First-principles data

Calculations on Ru2PtGa3 [P4/mmm] with r2SCAN+rVV10+SOC yield a formation energy of -0.45 eV per atom. Calculations on ScTi7Mo2Al6 [C2] with r²SCAN (remark: doubtful: it includes the strain energy of another functional's geometry) yield a formation energy of -0.39 eV per atom. With GGA-PBEsol, we obtain for Pt2Ni3Al5 [P4/mmm] a formation energy of -0.78 eV per atom. Calculations on Os2B3 [P63/mmc] with GGA-PBEsol yield a formation energy of -0.27 eV per atom. With HSE, we obtain for CoAgAl2 [P-3m1] (remark: doubtful: it includes the strain energy of another functional's geometry) a formation energy of -0.17 eV per atom. With PBEsol+D3, we obtain for BiTeS [C2/m] (remark: doubtful: it includes the strain energy of another functional's geometry) a formation energy of -0.30 eV per atom. With r²SCAN, we obtain for LaZnAsN [R3m] a formation energy of -0.88 eV per atom. With vdW-DF3-opt2, we obtain for Bi3GaS3Te2Se [Pm] (remark: doubtful: it includes the strain energy of another functional's geometry) a formation energy of -0.37 eV per atom. Calculations on a sheet of Si2Se [Cmcm] (1 layer) with r2SCAN+rVV10 yield a formation energy of -0.16 eV per atom. Calculations on CoPt5 [Cmmm] with GGA-PBEsol yield a formation energy of -0.04 eV per atom. With r²SCAN, we obtain for Ba3Au2Ge4 [C2/m] a formation energy of -0.72 eV per atom. With optB88-vdW, we obtain for Sn2Pb3Se5S [C2/m] (remark: doubtful: it includes the strain energy of another functional's geometry) a formation energy of -0.50 eV per atom.